Formula; System; Functional; Remark; Em of the substitutional F–Ir vacancy pair along [-101] [eV]; Em of the substitutional F–Ir vacancy pair along [1-21] [eV]
diffusion of F along the Ir(111)–α-quartz SiO2(0001) coincidence boundary, SiO2 being O-terminated; 13:4 surface unit cells, twist angle 13.9°, in-plane strain in SiO2 of -0.4% and -0.4%; RPBE; "the same calculation in r2SCAN missed its lab check; an idealized interface"; 3.13; 3.13